formula; space group; case; method; energy relative to the unstrained cell [meV/atom]; uniaxial stress, positive in tension [GPa]
ScGaZnO₄; R3m; -3% uniaxial strain parallel to [112̄0]; PET-OMat-S (machine-learned potential); 6.069; -5.611